DFT results

## LiNO3·3H2O(112) surface (#63), O (out of NO3H) termination above H, NO2H (out of NO3H) and H, from the bulk band edges
r2SCAN+rVV10 results
ionization potential: 7.11 eV

## Bi2 In2 Te5(10-11) surface (#164), half a layer of Te termination above Te and Te
r2SCAN+rVV10 results
Te surface-atom displacement along the outward normal, referenced to the slab center: 0.13 Å